Calculated properties

RhV2C (P63/mmc), neutral rhodium on the vanadium site, 32-atom cell, from the pure elements; HSE06 hybrid DFT (remark: doubtful: it includes the strain energy of another functional's geometry); E_form: 1.5 eV
C40 TaGe2 (P6422); PET-OMat-S (machine-learned potential); elastic stiffness coefficient c44: 89.53 GPa; νH: 0.251; longitudinal acoustic velocity (polycrystalline average): 4.982 km/s; transverse acoustic velocity vT in polycrystalline form: 2.873 km/s; Debye temperature (elastic): 373.4 K
SrSc2O4 (Cmcm), K substituting for Sr, 1 in 6; DFT (PBEsol); total magnetization of the cell: 0.994 μ_B; maximum site-projected spin moment: 0.114 μ_B
WTaS2Se2, neutral vacancy on the sulfur sublattice (next to 2 Ta and 1 W) in a sheet, 36-atom cell; MS-PBEl (remark: doubtful: the average over energy may be far from the value at the Fermi level itself, and can even change the other way); N(E) within ~0.4 eV of EF: 0.360 states/eV per atom
Ga4InPt3Ca2 (P-4m2), neutral indium on the calcium site, 30-atom cell, from the pure elements; r2SCAN meta-GGA; E_form: 2.6 eV
CrBr2 (P42/mnm), (001) surface, 3.7 Å film; r2SCAN meta-GGA; ionisation energy: 5.8 eV
MgGa2GeN4 (Pmm2); r2SCAN meta-GGA; V/N: 12 Å³ per atom
Sn2VTiS8 (P2/m), atomically thin sheet, 1 layer; HSE06+D3(BJ) (remark: doubtful: it includes the strain energy of another functional's geometry); ΔHf: -0.8 eV/atom
CuNiCo2 (P3m1), (11-20) surface plane, 7.4 Å film; vdW-DF-C09 (remark: doubtful); spin polarization near the Fermi level: -73.47 %
MgY2Rh3 (P-3m1), (10-10) surface, 12.1 Å film; r²SCAN+SOC (remark: doubtful: it includes the strain energy of another functional's geometry); surface formation energy: 1.6 J/m2
AuPt2La2 (P4/mbm), neutral vacancy on the lanthanum sublattice, 30-atom cell; HSE06 hybrid DFT; N(E) within ~0.4 eV of EF: 0.401 states/eV per atom
CoZrGe (P4/nmm), (001) surface plane, 12.8 Å film; DFT-LDA; work function Φ: 3.3 eV
RuFeMn8Ti10 (I4/mmm); DFT (PBEsol); V/N: 13 Å³ per atom
LaScRhSi2 (I-4m2), Sn substituting for Si, 1 in 10; r²SCAN+SOC; N(E) within ~0.4 eV of EF: 0.406 states/eV per atom
H3GaNF3 (C2); DFT-LDA; theoretical largest energy gap near the Fermi level: 5.340 eV; theoretical gap between the highest occupied and lowest unoccupied levels: 5.340 eV
Cu3Ag2 (I4/mmm); EAM (force field); elastic stiffness coefficient c44: 62.04 GPa; νH: 0.391; longitudinal acoustic velocity (polycrystalline average): 4.075 km/s; transverse acoustic velocity vT in polycrystalline form: 1.727 km/s; Debye temperature (elastic): 239.1 K
Al2Mo4WTa (R-3m); HSE06 hybrid DFT; N(E) within ~0.2 eV of EF: 0.699 states/eV per atom
Sn4Pd5Ag3Zr4 (P-43m); SCAN (remark: doubtful: it includes the strain energy of another functional's geometry); ΔHf: -0.6 eV/atom
Zr2InAl (I-4m2), V substituting for Zr (site 1 of 2), 1 in 18; r2SCAN meta-GGA; N(E) within ~0.4 eV of EF: 0.567 states/eV per atom
Zr2Hf2C3 (P-1), (001) surface plane, 16.8 Å film; MS-B86bl (remark: doubtful: it includes the strain energy of another functional's geometry); surface formation energy: 2.0 J/m2
Sr2MgPd4Sb3 (P-4m2); DFT (PBEsol); N(E) within ~0.4 eV of EF: 0.431 states/eV per atom
Co2NiGe2 (Pmma); r2SCAN meta-GGA; N(E) within ~0.4 eV of EF: 0.634 states/eV per atom
ZnAg2SiTe4 (I-42m), gallium dopant on a silicon site, 1 in 5; BEEF-vdW (remark: doubtful: it includes the strain energy of another functional's geometry); substitutional energy: -0.8 eV
Mo8WTa2 (C2/m), (001) surface plane, 13.6 Å film; HSE06 hybrid DFT (remark: doubtful: it includes the strain energy of another functional's geometry); surface formation energy: 3.7 J/m2